Compound  Symmetry  Case  Functional  Remark  Formation energy relative to that of off-center O on Si's site [eV]
PtSi  Pnma  O at a vacancy of Pt near Pt on Si's site  GGA-PBEsol  not checked against measurements; the crystal distorts easily, so it may depend on the cell; may not be converged with the cell's size; may depend on the cell's size  -0.85